SOGGA gives Rb₄AlIn₂GaAs₄O₂ in P1 (remark: doubtful: it includes the strain energy of another functional's geometry) an energy of mixing from Rb2InGaAs2O and Rb2AlInAs2O in the Cm structure of 0.659 meV/atom.